Calculated properties

r²SCAN-D4//ωB97X-D3(BJ) run on the gas-phase dissociation OsBr3 → OsBr2 + Br (remark: not checked against measurements) finished: ΔE_diss(0 K) = 3.17 eV
B2GP-PLYP-D3(BJ)//ωB97X-D3(BJ) run on Al(AsH₃) + Cl channel of gas-phase AlCl(AsH₃) dissociation (remark: not checked against measurements) finished: ΔE_diss(0 K) = 5.02 eV
r²SCAN-D4//ωB97X-D3(BJ) run on bond scission in a free PH(SiH₃) molecule to form PH and SiH₃ (remark: not checked against measurements) finished: ΔE_diss(0 K) = 2.74 eV
r²SCAN-D4//ωB97X-D3(BJ) run on the gas-phase dissociation IrF3Cl → IrF2Cl + F (remark: not checked against measurements) finished: ΔE_diss(0 K) = 3.95 eV